Simulation summary

formula, symmetry, method, result
DyTlPo2, R-3m, r2SCAN+rVV10, in-plane (ab) electron effective mass 0.36 m0; me*[001] 3.4 m0
Y3BeCrS7, P6_3, DFT (r2SCAN), in-plane (ab) electron effective mass 9.7 m0; me*[001] 1.4 m0
ZnMn2Cl6, C2/c, r2SCAN+U+rVV10, me* at 20° from the ab-plane normal 3.0 m0; effective electron mass at 2° to the [10−1] direction 3.8 m0; electron effective mass along [010] 9.9 m0
CaB4S7, Pmn21, DFT (r2SCAN), electron mass parallel to the a-axis 0.32 m0; me*[001] 0.96 m0; electron effective mass along [010] 6.0 m0